Calculated properties

At the HSE06 on r2SCAN+rVV10 geometries level, a free-standing (110) film of 5 cation layers cut from zinc blende (F-43m) ZnO (indexed on a 4.5 × 4.5 × 4.5 Å cell, bare) (remark: not checked against measurements) shows a surface formation energy (mean of both faces) of 1.03 J/m², a total energy with respect to the bulk wurtzite structure (space group P63mc) of 397.9 meV per cation, an energy of the crystal that it was cut from relative to the bulk wurtzite (P63mc) phase of 22.5 meV per cation and a vacuum-level difference ΔE_vac between the two sides (absolute value) of 0.00 eV.

At the rev-vdW-DF2 level, the PtSi(100) surface [Pnma] (outer planes as cut: Si/Pt2/Si/Si at depths of 0.0/1.0/2.0/2.8 Å, axes: 5.7 × 3.6 × 6.0 Å) (remark: not checked against measurements) shows a surface formation energy of 1.66 J/m².

At the r2SCAN on r2SCAN+rVV10 geometries level, a free-standing (110) film of 8 cation layers cut from polar orthorhombic (Pca21) Hf0.5Zr0.5O2 (polar axis c, Hf and Zr in alternate planes, with 1 × (O replaced by 2 F) on each face per 37 Å² cell) (remark: not checked against measurements) shows a surface formation energy (mean of both faces, relative to the crystal and free HF and H2O at 0 K) of 0.34 J/m², a relative energy (references: monoclinic P21/c bulk, free HF and free H2O, 0 K) of 151.8 meV per cation, a parent bulk phase energy with the monoclinic (P21/c) bulk set to zero of 55.3 meV per cation, an oxygen-to-fluorine substitution energy of the bare film per O replaced by 2 F (reactant HF, byproduct H2O, negative if favorable) of -3.186 eV and a vacuum-level difference ΔE_vac between the two sides (absolute value) of 0.00 eV.

At the RPBE//rev-vdW-DF2 level, the (012) surface of Ni2Si [Pnma] (outer planes as cut: Ni/Ni/Ni/Ni at depths of 0.0/0.1/0.5/0.6 Å, axes: 5.0 × 3.7 × 7.0 Å) (remark: not checked against measurements) shows a surface formation energy (at mid-range chemical potentials) of 2.00 J/m².

According to LDA on r2SCAN+rVV10 geometries, a free-standing (101) film of 6 cation layers cut from rutile (P42/mnm) SnO2 (with 1 NH3 taken up on each face per 27 Å² cell) (remark: not checked against measurements) has a surface formation energy (mean of both faces, relative to the crystal and free NH3 at 0 K) of 0.54 J/m², a 0 K formation energy E_f relative to bulk rutile (P42/mnm) and NH3(g) of 153.6 meV per cation and an E_ads per NH3 on the clean slab (negative if exothermic) of -2.133 eV.

According to PBEsol on r2SCAN+rVV10 geometries, an m-HfO2 (110) slab in vacuum (P21/c, 8 cation layers) (at +3% biaxial strain, bare) (remark: not checked against measurements) has a surface formation energy (mean of both faces, relative to the equally strained crystal) of 1.44 J/m², an energy relative to the unstrained bulk monoclinic (P21/c) phase of 514.0 meV per cation, an energy of the equally strained parent crystal relative to the unstrained bulk monoclinic (P21/c) phase of 63.4 meV per cation and a vacuum-level difference ΔE_vac between the two sides (absolute value) of 0.00 eV.

According to PBEsol on r2SCAN+rVV10 geometries, a free-standing (100) slab of polar orthorhombic (Pca21) ZrO2 with 6 cation layers (polar axis c, with 1 H2O taken up on each face per 26 Å² cell) (remark: the same calculation in r2SCAN+rVV10 missed its lab check) has a surface formation energy (mean of both faces, relative to the crystal and free H2O at 0 K) of 0.33 J/m² and an E_ads per H2O on the clean slab (negative if exothermic) of -1.818 eV.

According to r2SCAN+rVV10, a freestanding GaN thin film with (100) surfaces and 8 cation layers derived from the Fm-3m rocksalt structure (bare) (remark: not checked against measurements) has a surface formation energy (mean of both faces) of 1.40 J/m², a total energy with respect to the bulk wurtzite structure (space group P63mc) of 1062.4 meV per cation, an energy of the crystal that it was cut from relative to the bulk wurtzite (P63mc) phase of 867.8 meV per cation and a vacuum-level difference ΔE_vac between the two sides (absolute value) of 0.00 eV.

At the r2SCAN+rVV10 level, a free-standing (001) film of 7 cation layers cut from rutile (P42/mnm) TiO2 (bare) (remark: not checked against measurements) shows a surface formation energy (mean of both faces) of 1.91 J/m² and a vacuum-level difference ΔE_vac between the two sides (absolute value) of 0.00 eV.

At the HSE06 on r2SCAN+rVV10 geometries level, the 6-cation-layer CeO2(100) slab (fluorite, Fm-3m) in vacuum (with 2 H2O taken up on each face per 29 Å² cell) (remark: the same calculation in r2SCAN+rVV10 missed its lab check) shows a surface formation energy (mean of both faces, relative to the crystal and free H2O at 0 K) of 0.03 J/m² and an E_ads per H2O on the clean slab (negative if exothermic) of -1.377 eV.

According to RPBE//rev-vdW-DF2, the TiSi(001) surface [Pnma] (outer planes as cut: Ti/Si/Si/Ti at depths of 0.0/0.1/1.1/1.2 Å, axes: 6.5 × 3.6 × 5.0 Å) (remark: not checked against measurements) has a surface formation energy of 1.72 J/m².

At the PBEsol on r2SCAN+rVV10 geometries level, a free-standing (10-10)-cut membrane of corundum-structured Al2O3 (R-3c) comprising 12 cationic layers (indexed on a 4.8 × 4.8 × 13.0 Å cell, with 6 H2O taken up on each face per 62 Å² cell) (remark: the same calculation in r2SCAN+rVV10 missed its lab check) shows a surface formation energy (mean of both faces, relative to the crystal and free H2O at 0 K) of -0.39 J/m² and an E_ads per H2O on the clean slab (negative if exothermic) of -1.720 eV.

According to r2SCAN+rVV10//rev-vdW-DF2, the CoSi2(100) surface [Fm-3m] (outer planes as cut: Co/Si2/Co/Si2 at depths of 0.0/1.3/2.7/4.0 Å) (remark: not checked against measurements) has a surface formation energy (at mid-range chemical potentials) of 3.39 J/m².

According to optB88-vdW//rev-vdW-DF2, the (100) surface of TiSi2 [Fddd] (axes: 4.8 × 8.3 × 8.5 Å) (remark: not checked against measurements; in this method the crystal is unstable against its neighbouring phases) has a surface formation energy of 2.11 J/m².

According to RPBE//rev-vdW-DF2, the NbSi2(10-11) surface [P6422] (outer planes as cut: NbSi/Nb/NbSi/Si at depths of 0.0/0.6/1.2/1.7 Å) (remark: not checked against measurements) has a surface formation energy (at mid-range chemical potentials) of 2.38 J/m².

At the optB88-vdW//rev-vdW-DF2 level, the Mo5Si3(100) surface [I4/mcm] (outer planes as cut: Mo2/Si2/Mo2/Mo2 at depths of 0.0/0.9/1.4/1.9 Å, axes: 9.7 × 9.7 × 4.9 Å) (remark: not checked against measurements) shows a surface formation energy (at mid-range chemical potentials) of 2.96 J/m².